| crystal | space group | system | functional | remark | result |
|---|---|---|---|---|---|
| Au3Sb2 | Ibam | (010) surface, 22.7 Å film | r2SCAN | - | WF 4.7 eV |
| HfAu2Zn | Fm-3m | (110) surface, 4.6 Å film | LDA | - | γ_surf 1.8 J m⁻² |
| Sn4SeS3C4N4F4 | Pm | - | B3LYP | doubtful: it includes the strain energy of another functional's geometry | mixing energy relative to SnSCNF and SnSeCNF in the Pnma structure 0.039 meV atom⁻¹ |
| (110)-oriented TiMoGe4 surface | F222 | 8.5 Å thick | HSEsol | - | E_vac − E_VBM 4.4 eV |
| Hf3Ti4N7 | R-3m | - | vdW-DF-cx | - | density of electronic states g(E) within roughly 0.4 eV on either side of the Fermi level 0.371 states/eV per atom |
| (010)-oriented Na2Li2NpO5 surface | Cm | 6.7 Å thick | r2SCAN | - | net magnetic moment μ 0.1 μ_B/atom |
| (010)-oriented TaNb2W2Mo surface | Amm2 | 4.5 Å thick | r2SCAN | - | WF 4.5 eV |
| AuCuSn2 | P-3m1 | neutral Cu-site vacancy (next to 1 Au, 1 Cu and 6 Sn), 36-atom simulation cell, with respect to the elemental phases | PBEsol | - | ΔEf 0.4 eV |